Relaxed structures from a DFT study of these cases:
- bulk wurtzite AlN; stress-free
- bulk fcc Pt; stress-free
- a shorted capacitor of wurtzite AlN (0001) between Pt(111) electrodes; 8 cation planes thick, fcc Pt strained to fit the film, single domain

They can include metastable forms, forms that only their symmetry keeps from distorting, and reference structures, such as a clean host or a free molecule. Many lattices were held, and may come from another functional. Learned potentials proposed many of the starting structures, and made any amorphous part.

A periodic stack of film and electrode (24 Al, 1 F, 24 N and 20 Pt atoms), relaxed in r2SCAN+rVV10 with its third lattice vector free:
69
Lattice="0 5.3705 0 -4.651 2.6853 0 2.7232 -2.2727 32.573" pbc="T T T"
Al -1.424 2.479 0.03
Al -4.528 7.853 0.032
N -2.975 5.168 1.824
N -1.426 2.479 1.922
N 0.122 5.169 1.924
Al -2.976 3.391 2.465
Al 0.136 3.369 2.465
Al -1.439 6.056 2.47
N -2.977 3.386 4.367
N 0.13 3.371 4.368
N -1.437 6.058 4.37
Al -1.428 2.482 4.94
Al 0.123 5.167 4.932
Al -2.978 5.167 4.963
N 0.122 -0.202 6.832
N -1.43 2.482 6.847
N -2.979 5.167 6.86
Al -1.422 0.69 7.425
Al -2.985 3.372 7.426
Al 0.119 3.385 7.42
N -1.421 0.686 9.33
N -2.99 3.37 9.33
N 0.118 3.39 9.318
Al 0.119 -0.208 9.942
Al -1.425 2.484 9.887
Al -2.988 5.17 9.884
N -1.418 2.487 11.768
N -2.995 5.172 11.767
N 0.119 -0.206 11.89
Al -1.486 0.72 12.37
Al 0.119 3.329 12.418
Al -2.927 3.405 12.37
N -1.504 0.726 14.241
N -2.908 3.41 14.241
N 0.12 3.352 14.351
Al 0.119 -0.159 14.497
Al -1.449 2.468 15.001
Al -2.962 5.152 15
F 0.12 0.316 16.143
N -1.462 2.376 16.954
N -2.941 5.059 16.954
Al 0.123 1.445 17.618
Al -2.872 1.383 17.832
Al -1.528 4.07 17.834
N 0.128 -0.426 18.219
Pt 0.151 2.204 20.094
Pt -2.176 0.87 20.175
Pt -2.168 3.555 20.186
Pt 0.151 -0.464 20.282
Pt -1.335 2.083 22.62
Pt 1.003 3.413 22.624
Pt 0.979 0.741 22.684
Pt -1.336 4.76 22.689
Pt -2.531 1.545 25.028
Pt -0.213 2.883 25.02
Pt -0.22 0.192 25.131
Pt -2.548 4.226 25.115
Pt -1.435 2.227 27.42
Pt 0.946 3.591 27.368
Pt 0.952 0.934 27.563
Pt -1.351 4.931 27.572
Pt -0.239 2.905 29.661
Pt 1.976 -1.175 29.972
Pt -0.271 0.335 30.012
Pt 2.173 1.489 30.001
N 1.351 3.819 32.029
N -0.251 1.042 32.055
N -1.855 3.821 32.054
Al -0.252 2.894 32.438

A periodic stack of film and electrode (24 Al, 1 F, 24 N and 20 Pt atoms), relaxed in r2SCAN+rVV10 with its third lattice vector free:
69
Lattice="0 5.3705 0 -4.651 2.6853 0 0.6278 1.7502 32.8477" pbc="T T T"
Al -1.585 2.568 0.068
Al -2.897 5.211 0.054
N -4.589 7.93 1.777
N -1.444 2.576 1.922
N -3.009 5.298 1.914
Al -3.038 3.468 2.422
Al -4.563 6.187 2.487
Al -1.439 6.151 2.484
N -3.026 3.473 4.333
N -4.564 6.172 4.369
N -1.454 6.157 4.368
Al -1.471 2.585 4.941
Al -3.014 5.261 4.943
Al 0.092 5.27 4.967
N -1.468 2.583 6.836
N -3.015 5.263 6.837
N 0.088 5.268 6.851
Al -3.013 3.477 7.441
Al 0.085 3.474 7.432
Al -1.467 6.163 7.433
N -3.015 3.477 9.33
N 0.085 3.475 9.325
N -1.467 6.162 9.325
Al -1.465 2.581 9.922
Al -3.016 5.267 9.921
Al 0.084 5.266 9.918
N -1.464 2.581 11.814
N -3.015 5.267 11.812
N 0.085 5.266 11.81
Al -3.015 3.477 12.406
Al 0.086 3.477 12.407
Al -1.464 6.16 12.407
N -3.014 3.478 14.297
N 0.087 3.478 14.298
N -1.463 6.16 14.299
Al -1.464 2.581 14.888
Al -3.016 5.268 14.892
Al 0.09 5.268 14.894
N -1.463 2.575 16.778
N -3.022 5.274 16.788
N 0.097 5.274 16.79
Al -2.99 3.489 17.425
Al 0.065 3.487 17.423
Al -1.463 6.147 17.412
Pt -1.462 4.271 19.668
Pt -3.812 5.615 19.809
Pt -1.461 6.932 19.821
Pt -3.769 8.303 19.822
Pt -0.666 2.927 22.249
Pt -2.987 4.26 22.234
Pt -0.664 5.602 22.244
Pt -2.983 6.944 22.231
Pt 0.225 1.519 24.647
Pt -2.085 2.861 24.615
Pt 0.224 4.205 24.617
Pt -2.098 5.545 24.596
Pt -3.568 8.164 26.937
Pt -3.599 5.477 26.985
Pt -1.24 6.831 27.03
Pt -1.233 4.14 27.074
Pt -2.809 6.721 29.247
Pt -2.738 4.054 29.299
Pt -0.462 5.391 29.432
Pt -0.576 2.808 30.18
N 0.519 6.623 30.67
N -0.898 2.628 32.288
N -2.338 5.284 32.391
Al -3.919 4.459 32.623
F -3.92 7.739 32.575
